GGA-PBEsol gives Al3GaBP5 (space group Cm, #8) a Vickers hardness (empirical estimate) of 8.396 GPa, a longitudinal speed of sound in a polycrystal of 7.692 km/s, a transverse speed of sound in a polycrystal of 4.412 km/s and an elastic Debye temperature of 552.8 K.
HSE gives Co4Ni5 (space group I4/mmm, #139) a net magnetic moment of 1.29 μB/atom.
GGA-PBEsol gives GeSi3C3Sn (space group Amm2, #38) a bulk modulus of 142 GPa.
r2SCAN0 predicts that substitutional O on the F site (O_F) in RaMoF6 (space group R-3m, #166) (1 out of 18) has a net spin moment of the cell of 5 μB and a largest spin moment on one atom of 1.270 μB.